Calculated properties

Compound & Symmetry & Case & Theory & Result \\
\hline
corundum (aluminum oxide) & - & oxygen-site vacancy neighboring a substitutional calcium impurity at the aluminum site, charge 0, spin 1/2, about C1 symmetry, nucleus: O with 4 Al at 1.87 to 1.98 Å, 3.28 Å from the atom with the most spin & HSE06 hybrid DFT & isotropic hyperfine interaction with the oxygen-17 nucleus -38.1 MHz; anisotropic ¹⁷O hyperfine coupling constant b (A∥ = a + 2b) -6.35 MHz; ¹⁷O quadrupole coupling constant 2.24 MHz; quadrupole asymmetry parameter 0.46; Voronoi atomic spin population ρ 0.055 electrons; s contribution to the site's PAW-sphere spin magnetisation 0.004 electrons \\
monoclinic hafnia & P2$_{1}$/c & substitutional tantalum impurity at the hafnium site neighboring a substitutional nitrogen impurity at the oxygen site, charge -1, spin 1/2, on the O site with 4 Hf at a mean 2.20 Å, about C1 symmetry, nucleus: O with 2 Hf at 2.01 to 2.14 Å and 1 Ta at 2.05 Å, 2.05 Å from the atom with the most spin & HSE06 hybrid DFT & isotropic hyperfine interaction with the oxygen-17 nucleus 3.65 MHz; anisotropic ¹⁷O hyperfine coupling constant b (A∥ = a + 2b) -4.09 MHz; ¹⁷O quadrupole coupling constant -1.73 MHz; quadrupole asymmetry parameter 0.85; Voronoi atomic spin population ρ 0.044 electrons; local p-channel spin population (PAW-sphere projection) 0.007 electrons \\